Compound & System & Functional & Remark & Initial-state contribution to the defect-induced Hf 4f binding-energy shift of an atom 3.3 Å from the defect's center [eV] & Initial-state contribution to the defect-induced Ti 2p binding-energy shift of an atom 3.4 Å from the defect's center [eV] \\
\hline
amorphous HfO₂ capacitor with TiN(001) electrodes and 5.2 excess O atoms per nm² & H on O's site (2.6 Å into the amorphous HfO2 from the electrode's outer plane; nearest its centre are H at 0.0 Å, O at 1.0 Å and O at 1.9 Å) in a stack & PBEsol on r²SCAN geometries & atoms' shifts narrowly missed their lab check; one small model of the interface; the stack has a lower, rebuilt form; atoms move off their sites & 0.17 & 0.14 \\